Computed values

Formula  System  Functional  Remark  IR intensity per cell with the field normal to the surface [km/mol]
Si(111), with one H on each top Si atom  band of the skeletal bend at N bonded to two C and Hf (mixed with the skeletal bend at Hf bonded to three N and Si; 3 modes per cell) at the reacting site after the step Si-H* + Hf(NEtMe)4 → Si-Hf(NEtMe)3* + HNEtMe, 1.2 nm² cell  PBEsol  not checked against measurements; the product may have lower forms  8.0
amorphous SiO2 surface carrying 4.1 × 10¹⁴ OH/cm²  band of the bend of OH bonded to Si (mixed with the Si-O stretch of OH bonded to Si; motion of the slab's own bonds; the lower in wavenumber of 2 such; one mode per cell) at the reacting site before the step O-H* + Si2Cl6 → O-Si(SiCl3)Cl2* + HCl (SiCl3 = trichlorosilyl), in-plane cell area of 1.5 nm²  rev-vdW-DF2  not checked against measurements; one small patch, and a learned potential made the glass; less sure, as it couples to atoms that were held  20